{"formula": "NaMnCl3", "sg": "R-3", "case": "(10-11) surface, 16.2 Å film", "xc": "HSE", "conduction band minimum below the vacuum level [eV]": 2.09}
{"formula": "KZnSb", "sg": "P63/mmc", "case": "(11-20) surface, 9.0 Å film", "xc": "HSE", "conduction band minimum below the vacuum level [eV]": 2.50}
{"formula": "(100) Mg2Cd2ZnS5 surface", "sg": "Imm2", "case": "6.0 Å thin film", "xc": "HSE", "conduction band minimum below the vacuum level [eV]": 3.41}
{"formula": "(110) HfNH surface", "sg": "F-43m", "case": "8.7 Å thin film", "xc": "HSE", "conduction band minimum below the vacuum level [eV]": 2.47}
{"formula": "EuI2", "sg": "P21/c", "case": "(001) surface, 7.7 Å film", "xc": "GGA-PBEsol", "conduction band minimum below the vacuum level [eV]": 2.67}
{"formula": "(100) Rb4GaI5 surface", "sg": "I4", "case": "5.6 Å thin film", "xc": "HSE", "conduction band minimum below the vacuum level [eV]": 1.92}
{"formula": "SnSSe", "sg": "P2/m", "case": "2D sheet, layer count 2", "xc": "HSE06+D3", "conduction band minimum below the vacuum level [eV]": 4.99}
{"formula": "Hf3Pt2Se10", "sg": "C2/m", "case": "2D sheet, layer count 2", "xc": "GAM", "conduction band minimum below the vacuum level [eV]": 4.54}
{"formula": "(010) Sn2GeSi surface", "sg": "Pm", "case": "H-capped slab of thickness 10.6 Å", "xc": "DFT-LDA", "conduction band minimum below the vacuum level [eV]": 3.62}
{"formula": "Sn2InSbTe5", "sg": "P21", "case": "sheet, 2 layers", "xc": "HSE", "conduction band minimum below the vacuum level [eV]": 3.49}
{"formula": "Ba2CdAsBi", "sg": "Cmc21", "case": "(100) surface, 4.7 Å film", "xc": "PBEsol+D3(BJ)", "conduction band minimum below the vacuum level [eV]": 1.56}
{"formula": "(100) Zn3SSeTe surface", "sg": "Imm2", "case": "4.0 Å thin film", "xc": "HSEsol", "conduction band minimum below the vacuum level [eV]": 3.00}
{"formula": "(010) PbGe2F6 surface", "sg": "C2/m", "case": "13.9 Å thin film", "xc": "HISS+SOC", "conduction band minimum below the vacuum level [eV]": 2.21}
{"formula": "CdZn2O3", "sg": "Cc", "case": "(010) surface, 10.1 Å film", "xc": "HISS", "conduction band minimum below the vacuum level [eV]": 3.99}
{"formula": "(101) Hg2SiS4 surface", "sg": "I-42m", "case": "15.1 Å thin film", "xc": "HSE", "conduction band minimum below the vacuum level [eV]": 4.39}
{"formula": "ZrS2Br2", "sg": "C2/m", "case": "2D sheet, 1L", "xc": "r2SCAN+D3(BJ)-ATM", "conduction band minimum below the vacuum level [eV]": 4.55}
{"formula": "CdZnO2", "sg": "Pna21", "case": "(010) surface, 6.9 Å film", "xc": "GGA-PBEsol", "conduction band minimum below the vacuum level [eV]": 5.03}
{"formula": "(100) SrCaTi2O6 surface", "sg": "I-42m", "case": "5.4 Å thin film", "xc": "HSE", "conduction band minimum below the vacuum level [eV]": 1.80}
{"formula": "(110) K3ReH6 surface", "sg": "Fm-3m", "case": "9.0 Å thin film", "xc": "TASK", "conduction band minimum below the vacuum level [eV]": 0.91}
{"formula": "(100) BaBiS2F surface", "sg": "P4/nmm", "case": "10.3 Å thin film", "xc": "vdW-DF3-opt1", "conduction band minimum below the vacuum level [eV]": 4.61}
{"formula": "(10-11) BaCa2P2 surface", "sg": "P-3m1", "case": "14.5 Å thin film", "xc": "DFT-LDA", "conduction band minimum below the vacuum level [eV]": 2.17}
{"formula": "(010) Bi4S5Se surface", "sg": "C2/m", "case": "6.1 Å thin film", "xc": "r²SCAN", "conduction band minimum below the vacuum level [eV]": 4.55}
{"formula": "(11-20) CaPdSeO6 surface", "sg": "P312", "case": "10.0 Å thin film", "xc": "HISS", "conduction band minimum below the vacuum level [eV]": 5.40}
{"formula": "Ge6SnSe8", "case": "neutral Se vacancy (next to 2 Ge and 1 Sn) in a sheet, 30-atom cell", "xc": "HISS", "conduction band minimum below the vacuum level [eV]": 4.37}
{"formula": "(11-20) InGaNAs surface", "sg": "R3m", "case": "3.7 Å thin film", "xc": "DFT-LDA", "conduction band minimum below the vacuum level [eV]": 3.98}
{"formula": "CsMgTlTe2", "sg": "C2/m", "case": "(010) surface, 9.4 Å film", "xc": "optPBE-vdW", "conduction band minimum below the vacuum level [eV]": 2.61}
{"formula": "(110) Pb2Sn2S3Se surface", "sg": "P4mm", "case": "14.7 Å thin film", "xc": "SCAN", "conduction band minimum below the vacuum level [eV]": 3.49}
{"formula": "(11-20) CdZn2STe2 surface", "sg": "P3m1", "case": "4.2 Å thin film", "xc": "r2SCAN+SOC", "conduction band minimum below the vacuum level [eV]": 3.13}
{"formula": "(110) Al2GeSe surface", "sg": "I-42d", "case": "8.1 Å thin film", "xc": "GGA-PBEsol", "conduction band minimum below the vacuum level [eV]": 4.30}
{"formula": "(100) In2Ga2AlAs5 surface", "sg": "I-4m2", "case": "6.2 Å thin film", "xc": "GGA-PBEsol", "conduction band minimum below the vacuum level [eV]": 4.85}
{"formula": "ZrPtSSe3", "sg": "Pm", "case": "2D sheet, layer count 3", "xc": "HSE06+D3", "remark": "doubtful", "conduction band minimum below the vacuum level [eV]": 4.59}
{"formula": "SbSeCl", "sg": "P63mc", "case": "sheet, 3 layers", "xc": "rVV10", "remark": "doubtful", "conduction band minimum below the vacuum level [eV]": 6.86}